When an In atom (bonded to 5 O; to 6 O without the defect; 2.24 Å from the defect) at an O vacancy (charge 0; the missing O was bonded to 3 In and 1 Ga; nearest metals In at 1.8 Å, In at 2.0 Å, In at 2.2 Å, Ga at 2.4 Å and Ga at 3.3 Å) in amorphous InGaZnO4 is calculated with r2SCAN (remark: not checked against measurements; a learned potential made the glass; with the core hole its sign may differ), the initial-state In 1s binding-energy shift (relative to its element's mean in the defect-free film) is 0.14 eV and the initial-state In 1s binding-energy shift (relative to the same atom without the defect) is 0.44 eV.